| Formula | Symmetry | Case | Theory | Remark | Formation energy (E$_{F}$ = E$_{g}$/2) [eV] |
|---|---|---|---|---|---|
| ZnAl2O4 spinel | Fd-3m | Mn on Zn's site, in the growth that favours it most | r²SCAN with HSE06 band edges | - | 0.03 |
| wadsleyite (Mg2SiO4) | Imma | P on Si's site, in the growth that favours it most | r²SCAN with HSE06 band edges | - | 0.69 |
| orthorhombic perovskite scandium aluminate | - | Sc interstitial, in the growth that favours it most | r²SCAN with HSE06 band edges | further charges may be stable | 4.47 |
| BiCuOSe | P4/nmm | Pb on Bi's site, in the growth that favours it most | r²SCAN with HSE06 band edges | - | -0.04 |
| YVO4 | I41/amd | Mn on Y's site, in the growth that favours it most | r²SCAN with HSE06 band edges | further charges may be stable | 1.60 |
| ordered Mg$_{0.125}$Cd$_{0.875}$O | P3m1, No. 156 | O monovacancy, site 1b at 1/3 2/3 0.89, in the growth that favours it most | r²SCAN with HSE06 band edges | further charges may be stable | -0.88 |
| ZnPtF$_{6}$ | R$\bar{3}$, No. 148 | Co replacing Zn, in the growth that favours it most | r²SCAN with HSE06 band edges | further charges may be stable | 0.00 |
| Al$_{7}$BN$_{8}$ | Cm, No. 8 | Hf replacing Al, site 4b at 0.34 0.24 0.17, in the growth that favours it most | r²SCAN with HSE06 band edges | - | 1.02 |
| monoclinic WO3 | P21/c | Sb on W's site, site 4e at 0.03 0.03 0.28, in the growth that favours it most | r²SCAN with HSE06 band edges | - | 1.63 |
| antipolar orthorhombic hafnium oxide | - | Er replacing Hf, in the growth that favours it most | r²SCAN with HSE06 band edges | - | -0.33 |
| Sr$_{6}$TiO$_{8}$ | Fm$\bar{3}$m, No. 225 | Cl replacing O, site 24e at 0.2 0 0, in the growth that favours it most | r²SCAN with HSE06 band edges | further charges may be stable | -1.38 |
| lead titanate (PbTiO$_{3}$) | C2/c, No. 15 | Al replacing Ti, site 4e at 0 0.43 0.25, in the growth that favours it most | r²SCAN with HSE06 band edges | further charges may be stable | 0.22 |
| magnesium diselenite (MgSe$_{2}$O$_{5}$) | Pbcn, No. 60 | vanadium replacing Mg, in the growth that favours it most | r²SCAN with HSE06 band edges | - | 1.38 |
| alpha-vanadium pentoxide | Pmmn, No. 59 | Si replacing vanadium, in the growth that favours it most | r²SCAN+rVV10 with HSE06 band edges | - | 2.81 |
| tricalcium tungstate (Ca$_{3}$WO$_{6}$) | R$\bar{3}$, No. 148 | Ni replacing W, site 3a at 0 0 0, in the growth that favours it most | r²SCAN with HSE06 band edges | - | 2.13 |
| rhombohedral LaOF | R-3m | Cl on O's site, in the growth that favours it most | r²SCAN with HSE06 band edges | - | 0.28 |
| Ba$_{2}$ScSbO$_{6}$ | Fm$\bar{3}$m, No. 225 | La replacing Ba, in the growth that favours it most | r²SCAN with HSE06 band edges | further charges may be stable | 0.00 |
| Gd2S3-type yttrium oxide | - | Y interstitial, in the growth that favours it most | r²SCAN with HSE06 band edges | further charges may be stable | 1.22 |
| Cu$_{2}$ScInO$_{4}$ | P$\bar{3}$m1, No. 164 | Mg replacing In, in the growth that favours it most | r²SCAN with HSE06 band edges | further charges may be stable | 0.06 |
| Ba4Nb2O9 | P63/m | interstitial O, in the growth that favours it most | r²SCAN with HSE06 band edges | further charges may be stable | 0.66 |
| Ta$_{9}$VO$_{25}$ | I$\bar{4}$, No. 82 | Mo replacing vanadium, in the growth that favours it most | r²SCAN with HSE06 band edges | further charges may be stable | -1.14 |
| Ba$_{4}$Sn$_{3}$O$_{10}$ | I4/mmm, No. 139 | Sn interstitial, in the growth that favours it most | r²SCAN with HSE06 band edges | further charges may be stable | 1.88 |
| Ba2LaTaO6 | C2/m | Ba on La's site, in the growth that favours it most | r²SCAN with HSE06 band edges | - | -0.36 |
| Sr2RhTaO6 | I4/m | V on Rh's site, in the growth that favours it most | r²SCAN with HSE06 band edges | - | 1.24 |
| K3NaTh2O6 | C2/c | V on Th's site, site 4e at 0 0.25 0.25, in the growth that favours it most | r²SCAN with HSE06 band edges | - | 2.64 |
| orthorhombic bismuth metasilicate | Cmc2$_{1}$, No. 36 | Pb replacing Bi, in the growth that favours it most | r²SCAN with HSE06 band edges | - | 0.25 |
| lanthanum zirconate (La$_{2}$Zr$_{2}$O$_{7}$) | Fd$\bar{3}$m, No. 227 | Hf replacing La, in the growth that favours it most | r²SCAN with HSE06 band edges | further charges may be stable | -0.46 |
| LaNbO4 | I41/a | La on Nb's site, in the growth that favours it most | r²SCAN with HSE06 band edges | further charges may be stable | 0.22 |
| Ba$_{3}$P$_{6}$O$_{6}$N$_{8}$ | P$\bar{3}$, No. 147 | Mn replacing Ba, site 2d at 1/3 2/3 0.11, in equilibrium with the phases into which the crystal would decompose | r²SCAN with HSE06 band edges | further charges may be stable | 3.48 |
| silver orthosilicate (Ag$_{4}$SiO$_{4}$) | P4$_{2}$/n, No. 86 | Al replacing Si, in equilibrium with the phases into which the crystal would decompose | r²SCAN with HSE06 band edges | - | 0.98 |
| beta-niobium oxynitride | - | Nb interstitial, in equilibrium with the phases into which the crystal would decompose | r²SCAN with HSE06 band edges | further charges may be stable | 1.34 |
| double perovskite lanthanum magnesium titanate | - | Al replacing Ti, in the growth that favours it most | r²SCAN with HSE06 band edges | - | -0.22 |